crystal	symmetry	case	theory	net spin magnetic moment per cell [μB]	max. atomic spin moment ms [μB]
K4SnTe4	P-43m	As substituting for Te, 25% As	PBEsol+D3	1	0.271
chalcopyrite AgAlS2	-	arsenic on the sulfur site, 1 in 16	GGA-PBEsol	0.998	0.225